Computed values

Formula; Case; Method; Activation barrier from the adsorbed reactant [eV]
the reaction AlH(acac)* → AlH* + acac* on Cu(111); acac: acetylacetonate; RPBE//rev-vdW-DF2; 2.42